DFT results

BaSrZn4AlSn3 (I212121) | r²SCAN+SOC (remark: doubtful) | density of states within about 0.4 eV of the Fermi level: 0.224 states/eV per atom
Ti4Ag5Au (Amm2) | GGA-PBEsol | density of states within about 0.4 eV of the Fermi level: 0.981 states/eV per atom | spin polarisation near the Fermi level: 7.19 % | largest spin moment on one atom: 0.468 μB
CoCuSnBi (P3m1), neutral Bi interstitial, 36-atom cell | EV93 | density of states within about 0.4 eV of the Fermi level: 0.595 states/eV per atom
AuAg3In (R3m), Zn_In, substitution level 1/7 | r²SCAN | density of states within about 0.4 eV of the Fermi level: 0.303 states/eV per atom
L10 AuCu (P4/mmm), Zn_Cu, substitution level 1/16 | optB88-vdW | density of states within about 0.4 eV of the Fermi level: 0.289 states/eV per atom
Nb2VN3 (R32), neutral vanadium-on-Nb antisite defect, 24 atoms per supercell | vdW-DF-cx | density of states within about 0.4 eV of the Fermi level: 0.208 states/eV per atom
Ca3Mg2Ag (C2/m), neutral B interstitial, 36-atom cell | r²SCAN | density of states within about 0.4 eV of the Fermi level: 0.683 states/eV per atom
ZrNiGe (Pnma) | HISS | density of states within about 0.4 eV of the Fermi level: 0.206 states/eV per atom
Rh3Pb2S2 (R-3m) | optB86b-vdW | density of states within about 0.4 eV of the Fermi level: 0.511 states/eV per atom
Ag (Im-3m) | GGA-PBEsol | density of states within about 0.4 eV of the Fermi level: 0.303 states/eV per atom
Zr5Sn3S (P6_3/mcm), neutral Sn_i, 36 atoms per supercell | vdW-DF-C09 (remark: doubtful: the average over energy may be far from the value at the Fermi level itself, and can even change the other way) | density of states within about 0.4 eV of the Fermi level: 0.491 states/eV per atom
Y8FeGa2 (C2/m) | HSE03 | density of states within about 0.4 eV of the Fermi level: 0.724 states/eV per atom
VNi4Si3 (P4/mmm) | BEEF-vdW | density of states within about 0.4 eV of the Fermi level: 0.677 states/eV per atom
Ta4NiPt (I422) | vdW-DF-cx | density of states within about 0.4 eV of the Fermi level: 0.815 states/eV per atom | energy of mixing from Ta2Ni and Ta2Pt in the I4/mcm structure: -4.749 meV/atom
fluorite-type AuIn2 | HISS | density of states within about 0.4 eV of the Fermi level: 0.262 states/eV per atom
γ-ZrH (P4_2/mmc) | DFT-LDA | density of states within about 0.4 eV of the Fermi level: 0.588 states/eV per atom
MoB (C2/c), Pt substituting for Mo, 1 in 14 | HSE | density of states within about 0.4 eV of the Fermi level: 0.333 states/eV per atom
NbRhPtPd (I-4m2) | HSE | density of states within about 0.4 eV of the Fermi level: 0.444 states/eV per atom | shear modulus (Hill average): 110.3 GPa | Young's modulus (Hill average): 290.0 GPa | elastic constant C11: 338.7 GPa | elastic constant C12: 224.5 GPa | elastic constant C13: 208.9 GPa
Mn8Si (I4/mmm) | BEEF-vdW (remark: doubtful: the cells may be in different spin or electronic states, so their differences needn't come from the stated change) | density of states within about 0.4 eV of the Fermi level: 1.283 states/eV per atom
Sc4C2Bi (R-3m), Ge_Bi, substitution level 1/4 | HSE | density of states within about 0.4 eV of the Fermi level: 0.407 states/eV per atom
MgSc4Ir2Cu (R-3m) | optB88-vdW | density of states within about 0.4 eV of the Fermi level: 0.671 states/eV per atom
Sr2Pd4PAs3 (P-4m2) | GGA-PBEsol | density of states within about 0.4 eV of the Fermi level: 0.491 states/eV per atom
rock-salt InP (Fm-3m), Hf substituting for In, 12.5% Hf | r²SCAN | density of states within about 0.4 eV of the Fermi level: 0.329 states/eV per atom
Zr2GaSb3 (P-4m2), Sn substituting for Ga, 1 in 4 | r²SCAN | density of states within about 0.4 eV of the Fermi level: 0.341 states/eV per atom